First-principles data

third transition state in the aqueous cleavage of the Si-Si bond of Si(OH)3-SiH2PH2 (a cluster model of phosphorus-doped silicon) by OH⁻, 3 further explicit waters, etchant at 1 mol/L, associative path; at this point: H transfer by B3LYP-D4/C-PCM => silicon–silicon separation along the bond to the leaving group 4.049 Å, unsigned wavenumber of the imaginary mode 1012 1/cm
the intermediate in the aqueous cleavage of the Si-Si bond of SiF3-SiH2BH3⁻ (a cluster model of boron-doped silicon) by F⁻, 3 further explicit waters, etchant at 1 mol/L, associative path; at this point: adduct by B3LYP-D4/C-PCM (remark: continuum solvation is poor at so high a charge) => silicon–silicon separation along the bond to the leaving group 2.347 Å
the second transition state in the aqueous oxidation of the Si-Si bond of SiH(SiH3)2-SiH3 (a cluster model of silicon) by HO2⁻, 1 further explicit water, etchant at 1 mol/L, multistep oxidation; at this point: Si-O forms, Si-Si breaks and O-O breaks by B3LYP-D4/C-PCM => silicon–silicon separation along the bond to the leaving group 2.514 Å, unsigned wavenumber of the imaginary mode 301 1/cm, internuclear distance of the nascent Si–O bond 2.592 Å, ∠(incoming group···central atom–leaving group) 40 degrees
gas-phase oxidative addition Ru(cymene) + Si2H6 → Ru(cymene)(SiH3)2, cymene: p-cymene by ωB97X-D3(BJ) (remark: a species has a lower, rearranged form; a species is a high-lying triplet, not what would really form) => Si···Si separation in the product (cleaved bond) 2.83 Å, MBO of the cleaved Si–Si bond in the product 0.30, Ru-Si distance of the shorter new bond in the product 2.36 Å, Ru-Si Mayer bond order of the shorter new bond in the product 0.86, r(Ru–Si) of the longer newly formed bond in the product 2.38 Å, Mayer bond order of the longer newly formed Ru-Si bond in the product 0.85
first intermediate in the aqueous cleavage of the Si-Si bond of SiHF-Si on an edge of a ten-atom cage cut from silicon and capped with H, as on a (100) face (a cluster model of silicon) by water (helped by NH3), 3 further explicit waters, etchant at 1 mol/L, associative path; at this point: adduct by B3LYP-D4/C-PCM => silicon–silicon separation along the bond to the leaving group 2.484 Å, silicon–oxygen distance in the new bond 1.696 Å, ∠(new ligand–central atom–leaving group) 89 degrees
second transition state in the aqueous cleavage of the Si-Si bond of SiH(SiH3)(OH)-SiH3 (a cluster model of silicon) by OH⁻ with N(CH3)4⁺, 3 further explicit waters, etchant at 1 mol/L, its parts already together, associative path; at this point: Si-Si breaks by B3LYP-D4/C-PCM => silicon–silicon separation along the bond to the leaving group 3.057 Å, unsigned wavenumber of the imaginary mode 50 1/cm
the second transition state in the aqueous cleavage of the Si-Si bond of SiH2(SiH3)-SiH3 (a cluster model of silicon) by HF2⁻, no further explicit waters, etchant at 1 mol/L, associative path; at this point: Si-Si breaks by B3LYP-D4/C-PCM => silicon–silicon separation along the bond to the leaving group 2.693 Å, unsigned wavenumber of the imaginary mode 254 1/cm